Calculated properties

- (100)-oriented InSb2Se surface in P-1, 8.0 Å film: DFT-HSE06 theoretical E_g 0.83 eV
- ordered Ga0.875Al0.125Se0.625S0.375 in P3m1, neutral Va_Se defect (site 1 of 5), 48-atom cell: HISS theoretical widest gap in the density of states around E_F 1.457 eV, theoretical energy separation between the highest filled and lowest empty states 1.457 eV
- (11-20)-oriented Ba3SnN surface in P6_3/mmc, 15.1 Å film: vdW-DF3-opt2 theoretical E_g 0.00 eV
- Ca2PdRh3Ge2P2 in C2: MACE-MPA-0 (machine-learned potential) Hill-averaged shear modulus G_H 43.58 GPa, modulus of elasticity (Hill average) 112.9 GPa, maximum phonon frequency at Γ (simulation cell) 288.4 1/cm, formation energy referenced to the I4mm phases of CaRh2GeP and CaPd2GeP 18.28 meV atom⁻¹, ν (Hill average) 0.296, longitudinal sound velocity v_l (polycrystalline) 4.721 km s⁻¹
- SrCu2O3 in Cmmm, Ru_Cu defect, 1 in 12: DFT-r2SCAN spin polarisation near the Fermi level -8.40 %
- ordered GaP0.4As0.4Sb0.2 in C2, In_Ga defect (next to 2 As and 2 P), 1 in 15: rMS-RPBEl (remark: doubtful: it includes the strain energy of another functional's geometry) ΔE_sub 0.33 eV
- (11-20)-oriented ordered Ba0.5Sr0.5Se0.5Te0.5 surface in R3m, 11.6 Å film: DFT-PBEsol surface energy γ 0.64 J/m^2
- ScCoTiSi2 in C2/m: AM05 electronic density of states near the Fermi level (within about 0.4 eV) 0.671 states/eV per atom